DFT results

Within r²SCAN, VNiSi (010) (Pnma) (5.3 Å thick film) (remark: doubtful) is found to have an electronic density of states near the Fermi level (within about 0.2 eV) of 0.575 states/eV per atom, a near-EF spin polarization of 24.24 % and a highest spin magnetic moment among all atomic sites of 2.255 Bohr magnetons.